Simulation summary

1. La2VAlO6 in P4/mmm: MACE-MPA-0 (machine-learned potential) lowest optical phonon frequency at Γ (imaginary shown as negative) -166.6 cm^-1
2. LuScC3N6 in R3: LAK strong-absorption onset (α = 10 μm⁻¹) 3.751 eV, reflectance at 589 nm 13.23 %, RI at 589 nm 2.143, extinction coefficient κ (λ = 589 nm) 0.000, RI at 193 nm 1.943, extinction coefficient κ (λ = 193 nm) 1.037
3. HfSc2CaO6 in P-6m2: r²SCAN median optical excitation energy 7.682 eV
4. MnAgS2 in P6_3/mmc, on the lattice of AgNiS2: PBEsol+SOC (remark: doubtful) electronic density of states near the Fermi level (within about 0.2 eV) 0.390 states/eV per atom
5. Mg2In4AlZnSn4 in I222, -1.5% biaxial strain in the (010) plane: HSE06 (remark: doubtful) strain energy Es 3.603 meV per atom
6. Zn2RuZr3 in P4/mmm: r²SCAN unit-cell edge length a 3.297 Å, unit-cell edge length c 9.923 Å, mass density 7.780 g/cc, mean nearest-neighbour (NN) spacing 2.848 Å
7. GaFeCr2N in P4/mmm, +2.4% biaxial strain in the (001) plane: MACE-MPA-0 (machine-learned potential) strain energy Es 8.478 meV per atom, half-trace of the in-plane stress tensor (compression negative) 4.590 GPa
8. GaMo in I4_1/amd, on the lattice of CrGa: PBEsol+DMFT largest long-lived d-shell local moment in the paramagnetic state 0.153 μB, maximum equal-time d-shell moment 1.771 μB, mass enhancement factor 1.157